Cs2TaNbO6 [Pmm2] was studied in GGA-PBE (remark: doubtful), where its hole conductivity effective mass (directional harmonic mean) equals 1.665 m₀.